First-principles data

| crystal | symmetry | method | result |
|---|---|---|---|
| orthorhombic Fr2ZrAg2Po4 | C222, no. 21 | r2SCAN+rVV10 | mean Bader charge (Fr) 0.75 e; mean Bader charge (Zr) 1.59 e; mean Bader charge (Ag) -0.04 e; mean Bader charge (Po) -0.75 e |
| orthorhombic Pa2O2Cl5 | Cmmm, no. 65 | r2SCAN+rVV10 | mean Bader charge (Pa) 2.76 e; mean Bader charge (O) -1.16 e; mean Bader charge (Cl) -0.64 e |
| monoclinic AuSCl3 | C2/c, no. 15 | r2SCAN+rVV10 | mean Bader charge (Au) 0.64 e; mean Bader charge (S) 0.25 e; mean Bader charge (Cl) -0.30 e |
| ThOs4As12 | Im-3 | DFT (r2SCAN) | mean Bader charge (Th) 2.01 e; mean Bader charge (Os) -0.15 e; mean Bader charge (As) -0.12 e |
| rhombohedral Ca3Au8Bi | R3m, no. 160 | DFT (r2SCAN) | mean Bader charge (Ca) 1.45 e; mean Bader charge (Au) -0.54 e; mean Bader charge (Bi) -0.05 e |
| Au8Ga | I4/mmm | DFT (r2SCAN) | mean Bader charge (Au) -0.09 e; mean Bader charge (Ga) 0.76 e |
| monoclinic La8ZnIn2 | C2/m, no. 12 | DFT (r2SCAN) | mean Bader charge (La) 0.65 e; mean Bader charge (Zn) -1.68 e; mean Bader charge (In) -1.77 e |
| trigonal CsTaTeO6 | P312, no. 149 | DFT (r2SCAN) | mean Bader charge (Cs) 0.93 e; mean Bader charge (Ta) 3.01 e; mean Bader charge (Te) 3.42 e; mean Bader charge (O) -1.23 e |
| KTlPdBr4 | Pmmm | r2SCAN+rVV10 | mean Bader charge (K) 0.85 e; mean Bader charge (Tl) 0.70 e; mean Bader charge (Pd) 0.45 e; mean Bader charge (Br) -0.50 e |
| Fr2PdO2 | Immm | DFT (r2SCAN) | mean Bader charge (Fr) 0.79 e; mean Bader charge (Pd) 0.63 e; mean Bader charge (O) -1.11 e |
| Y4Ni3Ge8 | Pmm2 | DFT (r2SCAN) | mean Bader charge (Y) 1.69 e; mean Bader charge (Ni) -0.59 e; mean Bader charge (Ge) -0.63 e |
| trigonal ScPd3In2 | P-3m1, no. 164 | DFT (r2SCAN) | mean Bader charge (Sc) 1.64 e; mean Bader charge (Pd) -0.86 e; mean Bader charge (In) 0.46 e |
| tetragonal ScMg3Ni4 | P4/mmm, no. 123 | DFT (r2SCAN) | mean Bader charge (Sc) 1.46 e; mean Bader charge (Mg) 1.56 e; mean Bader charge (Ni) -1.53 e |
| rhombohedral Sr3AgBiO6 | R-3c, no. 167 | DFT (r2SCAN) | mean Bader charge (Ag) 0.52 e; mean Bader charge (Sr) 1.61 e; mean Bader charge (Bi) 2.49 e; mean Bader charge (O) -1.31 e |
| tetragonal Zr4PtSi | P4/mcc, no. 124 | DFT (r2SCAN) | mean Bader charge (Zr) 0.91 e; mean Bader charge (Pt) -1.88 e; mean Bader charge (Si) -1.75 e |
| La2Zn5Ge | Cmcm | DFT (r2SCAN) | mean Bader charge (La) 1.45 e; mean Bader charge (Zn) -0.34 e; mean Bader charge (Ge) -1.22 e |
| monoclinic ordered Rb1.5Li0.5TlI3 | C2/m, no. 12 | r2SCAN+rVV10 | mean Bader charge (Rb) 0.81 e; mean Bader charge (Li) 0.93 e; mean Bader charge (Tl) 0.58 e; mean Bader charge (I) -0.76 e |
| Co2Rh3Ir4 | C2/m | DFT (r2SCAN) | mean Bader charge (Co) 0.45 e; mean Bader charge (Rh) -0.06 e; mean Bader charge (Ir) -0.18 e |
| orthorhombic La2Rh3Al5 | Ibam, no. 72 | DFT (r2SCAN) | mean Bader charge (La) 1.43 e; mean Bader charge (Rh) -2.74 e; mean Bader charge (Al) 1.07 e |
| rhombohedral LiCePo2 | R-3m, no. 166 | r2SCAN+rVV10 | mean Bader charge (Li) 0.90 e; mean Bader charge (Ce) 1.62 e; mean Bader charge (Po) -1.26 e |
| La2Pt3 | Fdd2 | DFT (r2SCAN) | mean Bader charge (La) 1.54 e; mean Bader charge (Pt) -1.03 e |
| tetragonal HfZrMo | I4mm, no. 107 | DFT (r2SCAN) | mean Bader charge (Hf) 0.65 e; mean Bader charge (Zr) 0.83 e; mean Bader charge (Mo) -1.48 e |
| tetragonal ordered Zr0.25Ti0.75Pd3 | P4/mmm, no. 123 | DFT (r2SCAN) | mean Bader charge (Zr) 1.81 e; mean Bader charge (Ti) 1.58 e; mean Bader charge (Pd) -0.54 e |
| C14 YOs2 | P63/mmc | DFT (r2SCAN) | mean Bader charge (Y) 1.68 e; mean Bader charge (Os) -0.84 e |
| monoclinic K2Y2SnS6 | C2/m, no. 12 | r2SCAN+rVV10 | mean Bader charge (K) 0.82 e; mean Bader charge (Y) 2.04 e; mean Bader charge (Sn) 1.72 e; mean Bader charge (S) -1.24 e |
| monoclinic La4Rh2Ag5 | P2/m, no. 10 | DFT (r2SCAN) | mean Bader charge (La) 1.41 e; mean Bader charge (Rh) -1.23 e; mean Bader charge (Ag) -0.63 e |
| monoclinic PtZn5 | C2/m, no. 12 | DFT (r2SCAN) | mean Bader charge (Pt) -1.13 e; mean Bader charge (Zn) 0.23 e |
| BaCaBe2(BO3)2F2 | P-3c1 | DFT (r2SCAN) | mean Bader charge (Ba) 1.71 e; mean Bader charge (Ca) 1.64 e; mean Bader charge (Be) 1.77 e; mean Bader charge (B) 2.42 e; mean Bader charge (O) -1.66 e; mean Bader charge (F) -0.89 e |
| orthorhombic MgNiB4 | Pbam, no. 55 | DFT (r2SCAN) | mean Bader charge (Mg) 1.72 e; mean Bader charge (Ni) 0.25 e; mean Bader charge (B) -0.49 e |
| tetragonal UPb | I4_1/amd, no. 141 | DFT (r2SCAN) | mean Bader charge (U) 1.04 e; mean Bader charge (Pb) -1.04 e |
| orthorhombic ZrNbP | Pnma, no. 62 | DFT (r2SCAN) | mean Bader charge (Zr) 1.34 e; mean Bader charge (Nb) 0.44 e; mean Bader charge (P) -1.78 e |
| Ca5Al2 | R-3m | DFT (r2SCAN) | mean Bader charge (Ca) 1.21 e; mean Bader charge (Al) -3.04 e |